Calculated properties

When a top Ga atom (originally bonded to 3 F and 2 O) carrying 2 NH3 on surface-fluorinated β-Ga₂O₃(010), 11.6 F nm⁻² (1.37 nm² cell) is calculated with r2SCAN+rVV10 (remark: a state may be metastable; the surface is metastable, as it has a lower form), the Bader charge of the Ga atom is 2.00 e, the sum of the Bader charges of the ligands is 0.31 e, the outward relaxation of the Ga atom is 0.30 angstrom, the shortest bond length between the Ga atom and the surface is 1.88 angstrom and the Nb(Ga–surface), remaining is 4.
When gallium at the carbon position in 4H-carborundum in P6₃mc, #186 (on the 2b site with 4 Si neighbours at a mean 1.88 Å) is calculated with r2SCAN (remark: this charge state isn't settled; may be far off, from a poor partition), the net atomic charge of Ga from Bader analysis, defect charge state +2 is -0.41 e and the net atomic charge of Ga from Bader analysis, defect charge state +1 is -0.77 e.